DFT results

zinc-blende GeC; PET-OMAD-S (machine-learned potential); volume 11.9 Å³ per atom
Zn4TeSSe2 [P2221], 2/2 SL; PET-OMat-S (machine-learned potential); volume 24.1 Å³ per atom
Pb4Rh3Co3Ba2 [P6/mmm], 1/1 SL; PBEsol; volume 20.6 Å³ per atom
In2Se2TeS [C2/m], 2/2 SL; r²SCAN; volume 27.1 Å³ per atom